Within r2SCAN, La4RhSn2 (P21/m) is found to have a plasma energy ħω_p of 1.41 eV, a root-mean-square Fermi velocity of 2.39 ×10⁵ m/s, a figure of merit ρ_0λ of 62.3 ×10⁻¹⁶ Ω m², a minimum plasma frequency of 1.03 eV, a largest principal plasma frequency of 1.77 eV and an electrical resistivity times electron mean free path (ρ·λ) for transport along the best axis of 40.1 ×10⁻¹⁶ Ω m².
Within r²SCAN+rVV10, half-Heusler BiPdTb is found to have an average volume per atom of 24.6 Å³/atom.